| Formula | Space group | Functional | Atomic volume [A^3/atom] |
|---|---|---|---|
| LaKCl4 | P4/mmm, #123 | DFT (PBEsol) | 28.1 |